Relaxed structures from a DFT study of Ga on Si's site next to N on O's site in SiO2 (P3221)

They can include metastable forms and reference structures, such as a clean host or a free molecule. Learned potentials proposed many of the starting structures, and made any amorphous part.

A periodic cell (GaNO95Si47, charge +1, net moment 1 μB), relaxed in HSE06:
144
Lattice="-12.4556 4.3147 0 -2.4911 -12.9442 0 7.4733 4.3147 10.9336" pbc="T T T"
Si -11.05 -2.042 0.041
Si -8.553 -6.422 0.058
Si -3.651 -6.341 0.083
O -2.315 -10.432 0.527
O -4.862 -10.169 0.549
O -7.063 -6.195 0.621
O -4.679 -1.782 0.635
O -2.157 -6.19 0.662
O -11.775 -5.905 0.73
O -9.59 -1.828 0.667
O -7.229 2.436 0.691
O -12.22 2.534 0.707
O -2.227 -2.63 1.028
O -9.738 1.801 1.073
O -4.736 1.836 1.118
O -7.133 -2.525 1.167
O -12.099 -2.35 1.212
O -9.454 -6.867 1.316
O -4.623 -6.764 1.288
Si -3.713 -10.557 1.562
Si -8.567 -2.254 1.845
Si -3.596 -2.189 1.754
Si -11.132 2.098 1.816
Si -6.157 2.088 1.835
Si -10.928 -6.554 1.915
Si -6.102 -6.516 1.884
Si -1.101 -6.472 1.856
O -1.491 0.964 2.275
O -11.548 -7.91 2.534
O -1.431 -7.853 2.614
O -9.094 -3.587 2.575
O 0.827 -3.54 2.589
O -4.133 -3.428 2.628
O -6.572 0.749 2.624
O -3.431 -9.51 2.707
O -6.585 -7.837 2.67
O -3.324 -0.901 2.688
O -6.05 -5.251 2.884
O -1.126 -5.251 2.906
O -8.456 -1.069 2.931
O 1.509 -1.043 2.903
O -6.039 3.32 2.865
O -10.874 -5.463 3.1
Si -2.418 0.206 3.414
Si -2.505 -8.534 3.593
Si -9.999 4.341 3.646
Si -7.625 -8.567 3.673
Si -10.011 -4.262 3.719
Si -5.103 -4.2 3.657
Si -0.156 -4.214 3.674
Si -7.561 0.038 3.678
O -3.497 -7.421 4.172
O -3.402 1.23 4.191
O -8.588 -7.465 4.345
O -8.546 1.121 4.342
O 1.488 1.122 4.324
O -11.013 -3.173 4.357
O -6.041 -3.14 4.424
O -1.067 -3.104 4.415
O -1.474 -0.508 4.513
O -1.779 -9.355 4.767
O -4.198 -4.959 4.755
O 0.725 -4.989 4.776
O -6.669 -0.635 4.847
O -9.109 3.624 4.8
O -4.321 3.591 4.834
O -9.068 -4.891 4.869
Si -3.697 -6.361 5.361
Si -1.145 -1.821 5.39
Si -3.764 2.205 5.439
Si -8.699 -6.332 5.492
Si 1.234 -6.345 5.473
Si -6.234 -2.013 5.549
Si -8.708 2.225 5.504
Si 1.217 2.223 5.466
O -2.295 -6.135 6.106
O -7.274 -6.162 6.209
O -9.815 -1.74 6.202
O 0.243 -1.59 6.164
O -2.413 2.485 6.27
O 2.578 2.511 6.271
O -4.775 -6.991 6.372
O -4.859 -1.756 6.364
O -7.339 2.344 6.35
O 2.622 -2.574 6.55
O -2.274 -2.064 6.535
O -4.853 1.559 6.475
O 0.083 1.686 6.49
O -7.333 6.148 6.548
O 0.176 -6.845 6.584
O -7.336 -2.481 6.618
Si -6.124 -6.696 7.189
Si -1.27 -6.603 7.251
Si -8.771 -2.27 7.298
Si -3.66 -2.259 7.292
Si 1.231 -2.224 7.273
Si -1.282 1.975 7.291
Si 3.719 2.037 7.304
Si -6.175 1.886 7.359
O -3.842 -3.768 7.812
O -1.75 -7.974 7.949
O 0.603 -3.576 7.882
O -4.103 4.894 7.912
O 3.22 -7.962 7.974
O -1.805 0.598 8.002
O 3.308 0.64 8.001
O -5.821 -5.553 8.274
O -1.215 -5.42 8.347
O -6.628 0.568 8.263
O -5.909 3.07 8.418
O -1.046 3.087 8.43
O 3.861 3.169 8.444
O 3.778 -5.437 8.452
O 1.462 -1.169 8.469
O -3.68 -1.251 8.686
Si -4.869 -4.438 8.906
Si -0.268 -4.312 9.021
Si 2.34 -8.687 9.115
Si 2.391 -0.037 9.141
Si -4.998 4.232 9.07
Si -0.132 4.239 9.094
Si 4.658 -4.356 9.212
Si -2.594 -0.057 9.233
O -5.772 -3.225 9.42
O -1.144 -3.227 9.83
O 1.438 1.061 9.829
O -5.921 5.347 9.775
O -1.083 5.315 9.817
O 1.434 -7.586 9.861
O 3.796 -3.226 9.916
O -3.57 0.998 9.952
O -4.026 -5.069 10.124
O 0.695 -5.049 10.071
Ga -5.119 -1.749 10.136
O 5.821 3.548 10.169
O -4.012 3.586 10.168
O 0.841 3.586 10.2
O -1.608 -0.738 10.293
O 3.347 -0.684 10.278
N -6.897 -0.998 10.484
Si 1.207 -6.345 10.848
Si 1.35 2.243 10.924
Si 6.332 2.193 10.88
Si -1.167 6.509 10.896

A periodic cell (GaNO95Si47, net moment 2 μB), relaxed in HSE06:
144
Lattice="-12.4556 4.3147 0 -2.4911 -12.9442 0 7.4733 4.3147 10.9336" pbc="T T T"
Si -8.58 -6.379 0.035
Si -11.152 -2.104 0.007
Si -1.201 -2.066 0
O -7.114 -6.101 0.649
O -2.236 -6.12 0.649
O -4.799 -10.4 0.743
O -11.849 -5.944 0.674
O -9.737 -1.816 0.722
O -4.757 -1.819 0.703
O -12.248 2.539 0.719
O -7.26 2.506 0.69
O -12.214 -2.566 1.126
O -7.243 -2.516 1.117
O -2.271 -2.53 1.118
O -9.751 1.793 1.085
O -4.773 1.793 1.09
N -2.279 -11.089 1.162
O -4.677 -6.836 1.176
O -9.509 -6.87 1.26
Si -6.125 -6.572 1.833
Si -1.193 -6.589 1.788
Si -8.66 -2.259 1.838
Si -3.699 -2.29 1.823
Si -11.159 2.067 1.81
Si -6.193 2.06 1.807
Si -3.857 -10.85 1.944
Si -10.986 -6.562 1.852
O -11.622 -7.925 2.459
O -6.64 -7.937 2.521
O -1.691 -7.946 2.51
O -4.17 -3.649 2.545
O 0.821 -3.606 2.53
O -6.652 0.697 2.525
O -9.121 -3.622 2.557
O -1.768 0.699 2.585
O -1.054 -5.421 2.899
O -8.521 -1.095 2.948
O 1.437 -1.064 2.898
O -6.04 3.223 2.913
O -3.587 -9.703 3.012
O -6.041 -5.426 2.968
O -3.587 -1.139 2.954
O -10.892 -5.505 3.075
Si -7.589 -8.63 3.629
Si -0.111 -4.335 3.627
Si -10.062 4.349 3.59
Si -2.6 -8.591 3.668
Si -10.002 -4.329 3.708
Si -5.114 -4.315 3.675
Si -2.68 -0.051 3.701
Si -7.579 0.007 3.65
O -8.522 -7.532 4.346
O -3.53 -7.475 4.334
O -8.511 1.121 4.348
O 1.447 1.151 4.275
O -10.97 -3.248 4.405
O -6.043 -3.198 4.368
O -1.041 -3.24 4.358
O -3.609 1.046 4.413
O 0.827 -5.044 4.728
O -9.159 3.649 4.724
O -4.16 3.591 4.731
O -1.678 -9.304 4.777
O -9.026 -4.973 4.819
O -4.197 -4.995 4.816
O -6.63 -0.677 4.76
O -1.685 -0.727 4.762
Si -8.659 2.298 5.442
Si 1.295 2.252 5.448
Si -8.629 -6.387 5.479
Si -3.677 -6.36 5.49
Si 1.322 -6.377 5.483
Si -1.168 -2.08 5.47
Si -6.16 -2.038 5.486
Si -3.713 2.245 5.494
O -7.238 2.619 6.128
O -7.2 -6.198 6.185
O -2.249 -6.094 6.18
O -9.73 -1.76 6.208
O -4.727 -1.799 6.19
O 0.254 -1.78 6.16
O -2.283 2.483 6.193
O 2.704 2.49 6.184
O 0.206 1.75 6.528
O -4.715 -6.925 6.583
O 0.238 -6.829 6.589
O -7.237 -2.467 6.603
O -2.224 -2.534 6.592
O 2.741 -2.485 6.567
O -4.786 1.826 6.615
O -7.242 6.113 6.569
Si -6.138 -6.672 7.295
Si -1.183 -6.565 7.295
Si -3.657 -2.308 7.291
Si -8.656 -2.226 7.323
Si 1.322 -2.235 7.284
Si -1.192 2.014 7.289
Si -6.23 2.095 7.274
Si 3.797 2.054 7.288
O -4.106 -3.722 7.912
O -6.793 0.728 7.895
O -1.671 -7.929 7.998
O 3.323 -7.927 7.996
O 0.823 -3.6 7.979
O -1.668 0.65 8.006
O 3.335 0.699 8.027
O -4.153 4.911 7.992
O -5.987 -5.53 8.406
O -1.045 -5.405 8.406
O -3.521 -1.18 8.448
O 1.454 -1.086 8.407
O -6.097 3.206 8.436
O -1.019 3.178 8.394
O 3.929 3.23 8.384
O 3.896 -5.409 8.467
Si -5.084 -4.355 9.042
Si 2.384 -8.627 9.098
Si -0.108 -4.296 9.097
Si -2.587 -0.054 9.139
Si 2.367 0.027 9.13
Si -7.672 0.1 9.103
Si -5.109 4.275 9.125
Si -0.119 4.31 9.105
O -6.058 -3.233 9.599
O 3.797 -3.084 9.718
O 1.451 -7.524 9.813
O -1.036 -3.208 9.83
O -3.528 1.061 9.821
O 1.402 1.143 9.779
O -6.016 5.411 9.82
O -1.078 5.406 9.793
O -4.157 -5.001 10.206
O 0.833 -4.997 10.206
O -4.186 3.569 10.24
O 0.812 3.647 10.245
O 5.783 3.612 10.23
O -1.643 -0.715 10.269
O 3.258 -0.617 10.313
O -6.728 -0.39 10.287
Ga -5.891 -1.889 10.746
Si 1.269 -6.368 10.91
Si 3.778 -2.017 10.928
Si 1.287 2.268 10.929
Si -1.207 6.572 10.904

A periodic cell (GaNO95Si47, charge -1, net moment 1 μB), relaxed in HSE06:
144
Lattice="-12.4556 4.3147 0 -2.4911 -12.9442 0 7.4733 4.3147 10.9336" pbc="T T T"
Si -6.143 -10.675 -0.001
Si -8.599 -6.387 0.037
Ga -13.575 -6.286 0.013
Si -11.166 -2.1 0.001
Si -1.203 -2.051 0.02
O -11.883 -5.996 0.6
O -4.726 -10.429 0.709
O -7.133 -6.099 0.653
O -2.246 -6.113 0.652
O -9.75 -1.805 0.716
O -4.769 -1.816 0.717
O -12.243 2.526 0.73
O -7.25 2.523 0.689
O -12.223 -2.557 1.125
O -7.257 -2.523 1.105
O -2.279 -2.5 1.139
O -9.741 1.801 1.093
O -4.75 1.822 1.096
O -4.69 -6.833 1.157
O -9.533 -6.866 1.257
N -2.134 -11.283 1.427
Si -11.039 -6.56 1.805
Si -6.133 -6.58 1.823
Si -1.207 -6.597 1.788
Si -8.672 -2.253 1.827
Si -3.712 -2.285 1.842
Si -11.152 2.064 1.821
Si -6.175 2.071 1.8
Si -3.712 -10.913 1.888
O -11.622 -7.921 2.471
O -6.648 -7.942 2.512
O -1.707 -7.946 2.51
O -4.177 -3.667 2.529
O -9.132 -3.612 2.55
O 0.83 -3.629 2.515
O -6.646 0.702 2.507
O -1.895 0.717 2.546
O -1.061 -5.424 2.897
O -8.521 -1.084 2.929
O 1.448 -1.107 2.941
O -6.041 3.219 2.924
O -3.616 -9.722 2.992
O -10.935 -5.479 3.02
O -6.046 -5.44 2.965
O -3.632 -1.167 3.001
Si -7.579 -8.639 3.632
Si -2.627 -8.634 3.642
Si -0.112 -4.338 3.615
Si -7.571 0.011 3.634
Si -10.073 4.353 3.585
Si -10.031 -4.336 3.678
Si -5.112 -4.332 3.667
Si -2.709 -0.039 3.692
O -3.531 -7.505 4.345
O -1.034 -3.233 4.337
O -8.498 1.116 4.348
O -8.502 -7.543 4.364
O -10.979 -3.247 4.393
O -6.041 -3.215 4.359
O 1.459 1.109 4.355
O -3.649 1.008 4.473
O 0.819 -5.045 4.726
O -6.627 -0.691 4.734
O -1.688 -0.72 4.739
O -4.144 3.583 4.726
O -9.131 3.652 4.7
O -1.679 -9.319 4.757
O -9.055 -4.992 4.785
O -4.192 -5.016 4.802
Si -1.184 -2.074 5.45
Si -8.655 2.306 5.429
Si -8.634 -6.383 5.476
Si -3.685 -6.384 5.486
Si 1.313 -6.382 5.476
Si -6.168 -2.049 5.472
Si -3.711 2.242 5.507
Si 1.3 2.26 5.461
O -7.239 2.62 6.13
O -7.215 -6.157 6.195
O -2.269 -6.101 6.199
O -9.745 -1.765 6.21
O -4.746 -1.807 6.186
O 0.228 -1.783 6.167
O -2.275 2.482 6.197
O 2.708 2.533 6.196
O 2.726 -2.473 6.543
O -4.742 -6.925 6.576
O 0.223 -6.838 6.574
O -2.251 -2.553 6.553
O -7.259 -2.479 6.572
O 0.223 1.789 6.57
O -7.245 6.12 6.568
O -4.779 1.875 6.651
Si -6.151 -6.642 7.305
Si -1.186 -6.564 7.299
Si -3.667 -2.305 7.284
Si -8.66 -2.222 7.322
Si 1.314 -2.231 7.275
Si -1.189 2.035 7.305
Si -6.238 2.109 7.287
Si 3.796 2.07 7.29
O -4.118 -3.701 7.937
O -6.79 0.736 7.892
O -1.667 -7.927 8.009
O 3.316 -7.922 7.997
O 0.832 -3.595 7.984
O -1.646 0.673 8.031
O 3.328 0.709 8.016
O -4.187 4.944 7.998
O -5.98 -5.509 8.415
O -1.023 -5.407 8.407
O 3.904 -5.397 8.447
O -3.498 -1.15 8.398
O 1.451 -1.076 8.394
O -6.128 3.23 8.445
O -1.043 3.209 8.406
O 3.94 3.228 8.402
Si 2.387 -8.616 9.113
Si -5.115 -4.307 9.075
Si -0.084 -4.302 9.11
Si -2.589 -0.047 9.136
Si 2.367 0.03 9.121
Si -7.642 0.086 9.117
Si -5.132 4.292 9.132
Si -0.125 4.327 9.116
O -6.097 -3.203 9.614
O 3.808 -3.086 9.705
O 1.439 -7.524 9.819
O -1.026 -3.221 9.838
O -3.527 1.07 9.817
O 1.408 1.147 9.778
O -6.037 5.416 9.847
O -1.071 5.434 9.8
O -4.171 -4.977 10.222
O 0.866 -4.997 10.211
O -4.197 3.573 10.23
O 5.792 3.621 10.236
O -1.65 -0.723 10.261
O 3.258 -0.622 10.297
O -6.697 -0.398 10.277
O 0.802 3.649 10.251
Si 3.777 -2.025 10.913
Si 1.283 2.27 10.93
Si -1.206 6.602 10.912

A periodic cell (GaNO95Si47, charge +1, net moment 1 μB), relaxed in DD-r2SCAN (41.7% exact exchange):
144
Lattice="-12.2604 4.2471 0 -2.4521 -12.7414 0 7.3562 4.2471 10.7833" pbc="T T T"
Si -10.856 -1.991 0.04
Si -8.399 -6.301 0.064
Si -3.574 -6.225 0.073
O -4.73 -10.016 0.499
O -2.227 -10.243 0.582
O -6.905 -6.107 0.588
O -2.076 -6.085 0.608
O -9.391 -1.804 0.631
O -4.549 -1.761 0.595
O -7.044 2.398 0.64
O -11.535 -5.834 0.7
O -11.955 2.492 0.65
O -2.123 -2.593 1.046
O -9.511 1.761 1.11
O -6.969 -2.488 1.185
O -11.865 -2.329 1.222
O -4.596 1.793 1.157
O -9.255 -6.764 1.332
O -4.501 -6.668 1.292
Si -3.632 -10.413 1.548
Si -3.509 -2.189 1.731
Si -1.07 -6.401 1.821
Si -8.414 -2.252 1.823
Si -10.927 2.035 1.791
Si -6.035 2.02 1.817
Si -10.736 -6.485 1.898
Si -5.983 -6.451 1.859
O -1.473 0.902 2.214
O -11.361 -7.842 2.476
O -1.448 -7.785 2.516
O -8.964 -3.588 2.501
O 0.8 -3.538 2.503
O -4.069 -3.444 2.542
O -6.494 0.679 2.55
O -6.486 -7.777 2.595
O -3.427 -9.414 2.74
O -3.277 -0.942 2.705
O -5.964 -5.227 2.889
O -1.122 -5.227 2.901
O -8.348 -1.109 2.939
O 1.47 -1.076 2.907
O -5.964 3.211 2.879
O -10.721 -5.426 3.095
Si -2.388 0.197 3.372
Si -2.493 -8.403 3.548
Si -7.516 -8.446 3.63
Si -0.166 -4.16 3.616
Si -5.032 -4.144 3.607
Si -7.469 0.026 3.634
Si -9.854 4.263 3.603
Si -9.871 -4.209 3.668
O -3.449 -7.26 4.094
O -3.367 1.237 4.105
O 1.456 1.143 4.221
O -8.458 -7.32 4.259
O -10.857 -3.1 4.264
O -5.953 -3.046 4.311
O -1.062 -3.025 4.305
O -8.437 1.133 4.252
O -1.457 -0.459 4.502
O -1.747 -9.161 4.737
O 0.713 -4.877 4.742
O -4.14 -4.84 4.74
O -8.935 -4.787 4.833
O -6.591 -0.59 4.829
O -8.985 3.595 4.784
O -4.257 3.563 4.812
Si -3.596 -6.231 5.3
Si -1.099 -1.786 5.317
Si -8.523 -6.217 5.421
Si 1.247 -6.229 5.396
Si -8.552 2.198 5.44
Si -3.673 2.183 5.371
Si 1.242 2.216 5.385
Si -6.113 -1.969 5.473
O -2.172 -6.027 5.98
O 0.305 -1.593 6.042
O -7.075 -6.067 6.067
O -9.587 -1.719 6.066
O -2.299 2.444 6.139
O 2.63 2.476 6.125
O -4.723 -1.73 6.237
O -7.16 2.292 6.224
O -4.606 -6.869 6.357
O -4.707 1.524 6.433
O 0.17 1.67 6.449
O 0.249 -6.731 6.544
O 2.645 -2.553 6.523
O -2.173 -2.072 6.487
O -7.131 6.044 6.519
O -7.16 -2.473 6.563
Si -5.991 -6.612 7.097
Si -1.211 -6.521 7.155
Si -8.605 -2.272 7.191
Si -3.572 -2.248 7.195
Si 1.233 -2.223 7.184
Si -1.217 1.931 7.192
Si 3.699 1.976 7.203
Si -6.049 1.827 7.267
O -3.798 -3.74 7.707
O -1.717 -7.892 7.803
O 3.147 -7.885 7.825
O 0.586 -3.565 7.761
O 3.238 0.584 7.846
O -4.042 4.773 7.764
O -1.756 0.558 7.864
O -6.521 0.512 8.137
O -5.758 -5.502 8.217
O -1.209 -5.379 8.279
O -5.827 2.987 8.342
O 3.711 -5.405 8.362
O 1.408 -1.182 8.386
O -1.038 3.013 8.352
O 3.787 3.066 8.372
O -3.61 -1.245 8.577
Si -4.826 -4.365 8.807
Si -0.29 -4.246 8.915
Si -4.93 4.169 8.942
Si 2.279 -8.554 8.993
Si 2.331 -0.037 9.01
Si -0.135 4.181 8.971
Si 4.569 -4.305 9.09
Si -2.541 -0.048 9.102
O -5.708 -3.134 9.266
O -5.838 5.311 9.59
O -1.07 5.286 9.638
O 1.377 -7.429 9.681
O 3.729 -3.151 9.747
O -1.158 -3.132 9.664
O 1.402 1.086 9.656
O -3.519 1.016 9.776
O -3.99 -4.94 10.043
O 0.649 -4.924 10.006
Ga -5.02 -1.691 9.983
O 5.716 3.54 10.074
O -3.961 3.575 10.067
O 0.82 3.576 10.103
O -1.578 -0.683 10.191
O 3.279 -0.64 10.159
N -6.776 -0.957 10.376
Si 1.203 -6.229 10.71
Si 6.264 2.185 10.724
Si 1.353 2.23 10.777
Si -1.119 6.433 10.753

A periodic cell (GaNO95Si47, net moment 2 μB), relaxed in DD-r2SCAN (41.7% exact exchange):
144
Lattice="-12.2604 4.2471 0 -2.4521 -12.7414 0 7.3562 4.2471 10.7833" pbc="T T T"
Si -8.439 -6.257 0.031
Si -10.975 -2.051 0.004
O -6.97 -6.005 0.61
O -2.17 -6.012 0.609
O -11.619 -5.842 0.635
O -7.099 2.477 0.634
O -4.673 -10.243 0.694
O -9.549 -1.785 0.674
O -4.639 -1.781 0.654
O -12.009 2.5 0.665
O -11.992 -2.526 1.142
O -7.088 -2.472 1.135
O -2.192 -2.488 1.138
O -9.549 1.765 1.111
O -4.651 1.77 1.118
N -2.192 -10.918 1.181
O -4.57 -6.731 1.186
O -9.325 -6.764 1.267
Si -10.805 -6.474 1.824
Si -6.023 -6.492 1.807
Si -1.175 -6.506 1.762
Si -3.632 -2.274 1.795
Si -8.517 -2.243 1.809
Si -10.973 2.015 1.783
Si -6.088 2.012 1.779
Si -3.789 -10.704 1.918
O -1.702 -7.861 2.44
O -11.467 -7.828 2.386
O -6.581 0.65 2.446
O -6.558 -7.855 2.45
O -9 -3.607 2.482
O -4.132 -3.632 2.467
O 0.781 -3.587 2.458
O -1.761 0.642 2.513
O -1.07 -5.374 2.897
O -8.421 -1.114 2.943
O 1.387 -1.079 2.89
O -5.981 3.139 2.908
O -3.569 -9.588 3.011
O -5.975 -5.38 2.959
O -3.563 -1.162 2.951
O -10.751 -5.449 3.06
Si -9.933 4.288 3.537
Si -7.504 -8.489 3.579
Si -2.599 -8.453 3.618
Si -0.145 -4.261 3.576
Si -5.063 -4.247 3.619
Si -7.493 0.011 3.596
Si -9.878 -4.256 3.652
Si -2.673 -0.047 3.651
O -8.42 -7.366 4.246
O -3.513 -7.318 4.245
O -8.41 1.146 4.248
O 1.393 1.178 4.175
O -10.83 -3.148 4.296
O -5.976 -3.108 4.267
O -1.063 -3.14 4.254
O -3.588 1.08 4.304
O -1.68 -9.114 4.745
O 0.779 -4.913 4.707
O -1.699 -0.669 4.747
O -6.55 -0.621 4.724
O -9.039 3.642 4.691
O -4.13 3.585 4.71
O -4.153 -4.872 4.78
O -8.919 -4.85 4.788
Si -8.486 -6.259 5.402
Si -3.611 -6.231 5.415
Si 1.308 -6.249 5.405
Si -6.056 -1.981 5.405
Si -1.15 -2.024 5.396
Si -3.651 2.235 5.416
Si 1.282 2.243 5.37
Si -8.516 2.29 5.363
O 0.286 -1.751 6.037
O -7.082 2.582 6.002
O -7.043 -6.092 6.056
O -2.169 -5.992 6.054
O -4.613 -1.768 6.067
O -9.535 -1.726 6.083
O -2.209 2.445 6.066
O 2.706 2.457 6.056
O -4.597 -6.801 6.536
O 0.278 -6.726 6.534
O -2.151 -2.504 6.541
O -7.084 -2.428 6.542
O 2.737 -2.437 6.51
O 0.245 1.722 6.473
O -7.084 6.017 6.518
O -4.672 1.791 6.559
Si -6.037 -6.581 7.195
Si -1.155 -6.483 7.191
Si -3.595 -2.297 7.191
Si -8.512 -2.209 7.22
Si 1.306 -2.219 7.182
Si -6.126 2.042 7.169
Si -1.168 1.961 7.186
Si 3.745 2.001 7.185
O -6.72 0.684 7.744
O -1.674 -7.845 7.844
O 3.244 -7.838 7.849
O -4.075 -3.704 7.769
O 0.786 -3.583 7.832
O -4.117 4.801 7.844
O -1.671 0.6 7.858
O 3.252 0.647 7.874
O -5.938 -5.472 8.329
O -1.055 -5.361 8.327
O 1.392 -1.102 8.325
O -6.033 3.121 8.347
O -1.037 3.092 8.313
O 3.838 3.14 8.305
O 3.807 -5.356 8.381
O -3.497 -1.202 8.366
Si -5.044 -4.284 8.918
Si 2.316 -8.489 8.973
Si -0.134 -4.228 8.972
Si -2.576 -0.056 9.013
Si 2.298 0.026 9.001
Si -7.58 0.102 8.972
Si -5.062 4.21 8.995
Si -0.148 4.244 8.975
O -5.987 -3.137 9.437
O 1.394 -7.365 9.639
O 3.711 -3.004 9.556
O 1.355 1.163 9.611
O -5.955 5.366 9.645
O -1.09 5.361 9.62
O -1.05 -3.12 9.658
O -3.505 1.076 9.652
O -4.127 -4.883 10.098
O 0.796 -4.874 10.105
O -4.148 3.553 10.129
O 0.775 3.632 10.133
O 5.668 3.6 10.125
O -1.635 -0.662 10.157
O 3.183 -0.573 10.195
O -6.634 -0.341 10.155
Ga -5.781 -1.818 10.585
Si 1.262 -6.243 10.762
Si 3.724 -1.964 10.775
Si 6.183 2.237 10.779
Si 1.277 2.259 10.776
Si -1.178 6.494 10.752

A periodic cell (GaNO95Si47, charge -1, net moment 1 μB), relaxed in DD-r2SCAN (41.7% exact exchange):
144
Lattice="-12.2604 4.2471 0 -2.4521 -12.7414 0 7.3562 4.2471 10.7833" pbc="T T T"
Si -6.037 -10.486 0.003
Si -8.458 -6.266 0.034
Ga -13.345 -6.16 0.006
Si -10.983 -2.047 -0.001
Si -1.169 -1.997 0.019
O -6.986 -6.008 0.613
O -2.176 -6.009 0.615
O -11.663 -5.897 0.576
O -7.091 2.499 0.637
O -4.612 -10.266 0.674
O -9.554 -1.779 0.668
O -4.647 -1.778 0.669
O -12.001 2.481 0.682
O -11.994 -2.517 1.142
O -7.096 -2.481 1.128
O -9.536 1.771 1.119
O -4.636 1.79 1.119
O -4.58 -6.734 1.167
O -2.197 -2.464 1.158
O -9.35 -6.758 1.264
N -2.067 -11.129 1.407
Si -10.856 -6.477 1.784
Si -6.029 -6.503 1.796
Si -1.181 -6.515 1.764
Si -3.641 -2.27 1.814
Si -8.525 -2.242 1.801
Si -10.961 2.009 1.799
Si -6.073 2.02 1.772
Si -3.64 -10.775 1.859
O -6.565 -7.862 2.443
O -1.706 -7.861 2.444
O -11.451 -7.837 2.407
O -11.459 0.634 2.449
O -6.578 0.652 2.428
O -9.009 -3.604 2.474
O -4.134 -3.649 2.453
O -1.876 0.652 2.469
O -1.069 -5.378 2.896
O -8.418 -1.111 2.929
O 1.405 -1.126 2.937
O -5.976 3.129 2.922
O -3.572 -9.624 2.987
O -10.79 -5.43 3.014
O -5.976 -5.395 2.953
O -3.599 -1.189 2.994
Si -9.939 4.287 3.538
Si -7.492 -8.5 3.583
Si -2.613 -8.504 3.594
Si -9.903 -4.266 3.626
Si -5.057 -4.267 3.61
Si -0.138 -4.267 3.568
Si -7.483 0.01 3.581
Si -2.695 -0.038 3.638
O -1.048 -3.135 4.232
O -8.401 -7.379 4.262
O -3.513 -7.36 4.251
O -10.833 -3.147 4.286
O -5.97 -3.131 4.26
O -8.395 1.135 4.252
O 1.412 1.134 4.263
O -3.621 1.045 4.357
O -1.673 -9.129 4.732
O 0.775 -4.918 4.71
O -1.696 -0.664 4.722
O -6.54 -0.639 4.698
O -9.009 3.638 4.677
O -4.111 3.578 4.708
O -8.944 -4.869 4.76
O -4.143 -4.902 4.761
Si -8.486 -6.257 5.4
Si -3.613 -6.264 5.407
Si 1.305 -6.256 5.402
Si -6.056 -1.996 5.391
Si -1.156 -2.018 5.374
Si -3.643 2.231 5.429
Si -8.508 2.29 5.356
Si 1.295 2.251 5.392
O 0.27 -1.754 6.042
O -7.077 2.572 6.009
O -7.051 -6.059 6.062
O -2.18 -6.009 6.064
O -4.621 -1.78 6.059
O -9.542 -1.732 6.087
O -2.195 2.443 6.07
O 2.718 2.5 6.077
O -4.615 -6.805 6.531
O 0.273 -6.738 6.526
O -2.166 -2.523 6.502
O -7.096 -2.441 6.515
O 2.73 -2.433 6.494
O 0.268 1.764 6.523
O -7.079 6.023 6.523
O -4.657 1.831 6.595
Si -6.044 -6.554 7.203
Si -1.153 -6.487 7.195
Si -3.596 -2.297 7.182
Si -8.508 -2.207 7.222
Si 1.303 -2.217 7.175
Si -6.124 2.049 7.186
Si -1.161 1.983 7.204
Si 3.753 2.016 7.195
O -4.078 -3.689 7.789
O 0.795 -3.579 7.84
O -6.699 0.685 7.754
O -1.667 -7.846 7.858
O 3.244 -7.835 7.852
O -1.646 0.622 7.882
O 3.253 0.656 7.869
O -4.142 4.833 7.851
O -5.928 -5.45 8.336
O -1.034 -5.364 8.326
O -3.468 -1.177 8.319
O 1.395 -1.095 8.314
O -1.061 3.123 8.327
O 3.857 3.136 8.331
O 3.822 -5.348 8.367
O -6.053 3.141 8.356
Si -5.067 -4.236 8.946
Si 2.327 -8.479 8.991
Si -0.112 -4.236 8.985
Si -2.576 -0.05 9.011
Si 2.303 0.027 8.995
Si -7.545 0.085 8.992
Si -5.077 4.227 9.003
Si -0.153 4.26 8.988
O -6.018 -3.102 9.44
O 3.729 -3.007 9.544
O 1.394 -7.365 9.649
O -3.501 1.086 9.646
O 1.366 1.166 9.614
O -1.078 5.39 9.628
O -1.042 -3.134 9.666
O -5.97 5.371 9.671
O -4.14 -4.859 10.114
O 0.826 -4.877 10.11
O -4.152 3.558 10.122
O 0.765 3.63 10.141
O 5.686 3.609 10.135
O -1.64 -0.668 10.153
O 3.187 -0.58 10.184
O -6.609 -0.352 10.164
Si 3.728 -1.975 10.763
Si 1.277 2.259 10.78
Si -1.176 6.525 10.761
